DFT results

Compound & Space group & System & Theory & Result \\
\hline
Ga1 Sb3 Sn1 Zn1 & Imm2, orthorhombic & - & DFT-LDA & density of states within about 0.2 eV of the Fermi energy 0.049 states/eV per atom \\
Ba8 La1(100) surface & I4/mmm, tetragonal & 19.0 Å thick layer & r²SCAN+SOC & density of states within about 0.2 eV of the Fermi energy 1.946 states/eV per atom \\
Se6 Ti1 V2 & C2/m, monoclinic & free-standing 2D crystal, 1-layer slab & rVV10 & density of states within about 0.2 eV of the Fermi energy 0.379 states/eV per atom; spin polarisation of the electronic states near the Fermi level 28.98 %; largest atomic spin magnetic moment 1.074 Bohr magnetons \\
AuZn5 & P21/m & (010) surface, 4.0 Å film & HSE12s & density of states within about 0.2 eV of the Fermi energy 0.405 states/eV per atom \\